Simulation summary

* splitting of RhCl(CO)2* into RhCl(CO)* and CO* on the (211) face of rhodium with preadsorbed aluminum at 5.6 × 10¹⁴ cm⁻², 1.07 nm² of surface per periodic cell: harmonic transition-state theory on RPBE//rev-vdW-DF2 (remark: a ligand is bound by another atom than usual; an adsorbed state may be short-lived; it may split as it lands; may be too fast, as any rise to the separated fragments isn't counted) log10 of the forward rate constant in s⁻¹ (200 °C) 12.3, log10 of the forward rate constant in s⁻¹ (300 °C) 12.4, log10 of the forward rate constant in s⁻¹ (400 °C) 12.4
* the reaction MoCp(CO)2(NO)* + O* → MoCp(CO)(NO)* + CO2* on Mo(111): harmonic transition-state theory on r2SCAN+rVV10//rev-vdW-DF2 (remark: the same calculation in rev-vdW-DF2 missed its lab check on barriers; an adsorbate's ring lies on the surface, and has nearly left its metal; a much lower path may exist; the path's real top is probably higher; only an estimate, as no saddle converged) log10 of the forward rate constant in s⁻¹ (200 °C, per site at unit coverages) -17.4, log10 of the forward rate constant in s⁻¹ (300 °C, per site at unit coverages) -12.2, log10 of the forward rate constant in s⁻¹ (400 °C, per site at unit coverages) -8.5
* dissociation of adsorbed CHCHCHCHCCH2C into adsorbed CHCCHCHCCH2C and H on Ir(100): harmonic transition-state theory on rev-vdW-DF2 (remark: this method missed its lab check on barriers) log10 of the forward rate constant in s⁻¹ (200 °C) 11.7, log10 of the forward rate constant in s⁻¹ (300 °C) 11.9, log10 of the forward rate constant in s⁻¹ (400 °C) 12.1, log10 of the backward rate constant in s⁻¹ (300 °C, per site at unit coverages) 5.7
* reaction Ru(cymene)(chd)* + O* → Ru(cyclo[C(C(CH3)2)CHCHC(CH3)CHCH])(chd)* + OH* on Ru(0001) precovered with 5.0 O per nm², 1.59 nm² cell, chd: 1,3-cyclohexadiene, cymene: p-cymene: harmonic transition-state theory on r2SCAN+rVV10//rev-vdW-DF2 (remark: the same calculation in rev-vdW-DF2 missed its lab check on clean surfaces' barriers; may be too fast, as any rise to the separated fragments isn't counted) log10 of the forward rate constant in s⁻¹ (200 °C, per site at unit coverages) -3.1, log10 of the forward rate constant in s⁻¹ (300 °C, per site at unit coverages) -0.2, log10 of the forward rate constant in s⁻¹ (400 °C, per site at unit coverages) 1.8
* reaction Mo(C6H6)* → Mo(cyclo[CCHCHCHCHCH])* + H* on Mo/Si-terminated tetragonal MoSi2(110): harmonic transition-state theory on optB88-vdW//rev-vdW-DF2 (remark: the same calculation in rev-vdW-DF2 missed its lab check on barriers) log10 of the forward rate constant in s⁻¹ (200 °C) 1.7, log10 of the forward rate constant in s⁻¹ (300 °C) 3.6, log10 of the forward rate constant in s⁻¹ (400 °C) 4.9, log10 of the backward rate constant in s⁻¹ (300 °C, per site at unit coverages) 7.3
* the reaction Hf(cyclo[CCHCHCHCH])CpCl2* → HfCpCl2* + cyclo[CCHCHCHCH]* on Hf/N-terminated HfN(100): harmonic transition-state theory on RPBE//rev-vdW-DF2 (remark: the saddle is mainly another motion than the bond's breaking) log10 of the forward rate constant in s⁻¹ (200 °C) 3.0, log10 of the forward rate constant in s⁻¹ (300 °C) 4.7, log10 of the forward rate constant in s⁻¹ (400 °C) 5.9, log10 of the backward rate constant in s⁻¹ (300 °C, per site at unit coverages) 5.8
* reaction Ru(PF3)2* → Ru(PF3)* + PF3* on Ru/Si-terminated CsCl-type RuSi(110) precovered with 14.4 Si per nm², 0.97 nm² of surface per periodic cell: harmonic transition-state theory on RPBE//rev-vdW-DF2 (remark: the surface itself rearranges; the layer rearranges into a higher form than its reference, and a lower one may exist; the barrier may be too high, as the path starts above the reactants' lowest state) log10 of the forward rate constant in s⁻¹ (200 °C) -1.4, log10 of the forward rate constant in s⁻¹ (300 °C) 1.3, log10 of the forward rate constant in s⁻¹ (400 °C) 3.3
* reaction Ti(N(CH3)2)3(Cp)* → Ti(cyclo[CCHCHCHCH])(N(CH3)2)3* + H* on Si-terminated C54-TiSi2(111): harmonic transition-state theory on optB88-vdW//rev-vdW-DF2 (remark: the same calculation in rev-vdW-DF2 missed its lab check on barriers) log10 of the forward rate constant in s⁻¹ (200 °C) 1.5, log10 of the forward rate constant in s⁻¹ (300 °C) 3.5, log10 of the forward rate constant in s⁻¹ (400 °C) 4.8, log10 of the reaction probability per collision from the gas (300 °C) -5.6
* reaction tmm* → CH2C(CH)CH2* + H* on Al/Cu-terminated η2-CuAl(001) (axes b < c < a), tmm: trimethylenemethane: harmonic transition-state theory on rev-vdW-DF2 (remark: this method missed its lab check on barriers) log10 of the forward rate constant in s⁻¹ (200 °C) -5.2, log10 of the forward rate constant in s⁻¹ (300 °C) -2.0, log10 of the forward rate constant in s⁻¹ (400 °C) 0.3, log10 of the backward rate constant in s⁻¹ (300 °C, per site at unit coverages) 4.6
* dissociation of adsorbed CH3O into adsorbed HCHO and H on the Al/Ru-terminated RuAl(110) surface: harmonic transition-state theory on rev-vdW-DF2 (remark: this method missed its lab check on barriers) log10 of the forward rate constant in s⁻¹ (200 °C) 6.8, log10 of the forward rate constant in s⁻¹ (300 °C) 7.8, log10 of the forward rate constant in s⁻¹ (400 °C) 8.5, log10 of the backward rate constant in s⁻¹ (300 °C, per site at unit coverages) 5.4